Computed values

1. dissociative ionization of gaseous SnHBr2 into SnBr2 + H⁺ + 2 e⁻ by electron impact: B2GP-PLYP-D3(BJ)//ωB97X-D3(BJ) (remark: not checked against measurements) thermochemical reaction threshold ΔE(0 K) 14.52 eV
2. SiH4 adsorbed on graphite(0001), 0.77 intact molecules per nm²: r2SCAN+rVV10 substrate deformation energy E_def,sub 0.00 eV, energy cost of distorting the adsorbate from its free geometry to its adsorbed geometry 0.00 eV, adsorbate-surface interaction energy E_int at the adsorbed geometry -0.23 eV, ΔEc,nl on adsorption (nonlocal dispersion term) -0.14 eV, adsorption ΔZPE 0.03 eV, highest normal-mode wavenumber of the adsorbate in the harmonic approximation 2234 cm-1
3. alpha-Al2O3 (space group R-3c), As on Al's site: DD-RSH-CAM (remark: the host's gap may be too wide) transition level (+2/0) above Ev 5.21 eV, transition level (+2/0) below Ec 4.77 eV, acceptor level (0/-1) above Ev 7.17 eV, acceptor level (0/-1) below Ec 2.81 eV, double acceptor level (-1/-2) above Ev 7.63 eV, double acceptor level (-1/-2) below Ec 2.35 eV
4. ScAl3 (space group Pm-3m), Cu_Al at the (111) APB, R = 1/2[1-10]: PBEsol on rescaled r2SCAN geometries (VASP) (remark: not checked against measurements) E_seg at the site nearest the fault plane, negative for binding 0.265 eV, ΔE_seg (most favorable site near the fault, negative = segregation favored) 0.158 eV
5. Si2H6 adsorbed on NH2/NH3-terminated AlN(0001), 3 NH2 and 1 NH3 per 4 top Al atoms, 1.00 intact molecules per nm²: rev-vdW-DF2//r2SCAN+rVV10 (remark: not checked against measurements; the slab has an unscreened polarization field) E_slab+ads − E_slab − E_ads,free -0.30 eV
6. polar o-phase HfO2 (Pca2_1) doped with Sc on 6.25% of cation sites, with 1.56% of the O sites vacant for charge compensation and a further 3.12% vacant uncompensated, cell relaxed to zero stress, single Hf30Sc2O61 SQS, all units switched together through Pbcm, oxygen penetrating the cation planes: r2SCAN+rVV10 mean anion travel with respect to the cation sublattice 0.714 angstrom, effective charge per anion over the polarization reversal path -2.04 e
7. one Co atom on unsupported monolayer h-BN with a hole formed by removing one N and its three neighbours, its 6 rim atoms replaced with O: r2SCAN+rVV10 (remark: this method missed its lab check) E_ads at the most favorable site, referenced to the isolated atom, positive for binding 0.71 eV, relative energy of the permeation transition state (reference: isolated atom) -0.02 eV, adsorption energy at the most stable site relative to bulk Co, negative if more stable than the bulk 4.18 eV, relative energy of the pass-through transition state (zero: Co atom in its bulk) 4.88 eV, lowest-energy-site energy with respect to an adatom on the pristine monolayer 0.05 eV, relative energy of the pass-through transition state (zero: adatom on pristine sheet) 0.74 eV
8. H diffusion in the fcc Al matrix, away from grain boundaries: PBEsol (remark: the same calculation in r2SCAN missed its lab check) relative energy of substitutional H, referenced to the most stable H state there 0.42 eV, energy of interstitial H above the most favourable H configuration there 0.00 eV
9. In-Ga-O in the amorphous phase (In:Ga at. ratio 3:1), O atom (bonded to 2 In and 1 Ga at 1.84 to 2.13 Å), defect-free, melt-quenched sample 1: r2SCAN with semicore states (remark: such values missed their lab check; a learned potential made the glass) nuclear quadrupole coupling constant C_Q of ¹⁷O 3.92 MHz
10. N on O's site in amorphous In-Ga-Zn oxide (In:Ga:Zn = 1:2:1), at an O site originally bonded to Ga at 1.84 Å, Zn at 1.92 Å, In at 2.10 Å: DD-PBE0 (remark: a learned potential made the glass; not checked against measurements, and a related check on crystals missed; a single hole may be bound too weakly; one site in one model; includes a lasting rearrangement of the glass) U_eff 1.16 eV
11. elementary step WCl6* + * → WCl5* + Cl* on W(110): RPBE//rev-vdW-DF2 (remark: it probably has a faster way to split; the top lies below the separated reactants or products) reaction barrier measured from the adsorbed reactant -0.03 eV, Ea,app (from the gas-phase reactant) -1.67 eV
12. elementary step N2_ads → 2 N_ads at the Al-terminated RuAl(100) surface: rev-vdW-DF2 (remark: this method missed its lab check) reaction barrier measured from the adsorbed reactant 1.01 eV, Ea,app (from the gas-phase reactant) 0.29 eV
13. In-Zn-O in the amorphous phase (In:Zn at. ratio 5:1), In atom (neighbours O at 1.97, 2.00, 2.03 and 2.22 Å; nearest metal In at 3.00 Å; 2.42 Å from the defect) at an O vacancy (charge +2; the missing O was bonded to 1 In and 2 Zn; nearest metals In at 2.4 Å, Zn at 2.4 Å, Zn at 2.7 Å, In at 3.6 Å and In at 3.7 Å): LAK ΔSCF on r2SCAN geometries (remark: not checked against measurements; a learned potential made the glass; without the cell's charged background, about 0.2 eV higher per unit of positive charge) In 3d chemical shift in binding energy, referenced to the average of all In sites in the defect-free film 0.47 eV
14. SiCl3CH3/RhSi(011) (MnP-type, Si-terminated, axes b < a < c): r2SCAN+rVV10//rev-vdW-DF2 (remark: the same calculation in rev-vdW-DF2 missed its lab check) chemisorption or physisorption energy (negative if bound) -0.54 eV, formation energy referenced to gas-phase CH4, SiH4, HCl and H2 -3.03 eV
15. gas-phase dissociation MoO2Cl(OtBu) → MoO2Cl + OtBu: PBE0-D3(BJ)//ωB97X-D3(BJ) (remark: not checked against measurements) bond dissociation energy D_0 4.28 eV
16. transition state of the gas-phase ligand exchange WH2Cp2 + Al(CH3)3 → WH(CH3)Cp2 + AlH(CH3)2, reaction path with spin multiplicity 1: ωB97X-D3(BJ) modulus of the imaginary frequency ω‡ 511 cm-1, r(W–Al) for the extra bond linking the two reactants 3.24 angstrom, Mayer bond order of the extra tungsten–aluminum bond connecting the two reactant fragments 0.23, sum of Hirshfeld charges on the atoms of the first reactant 0.39 e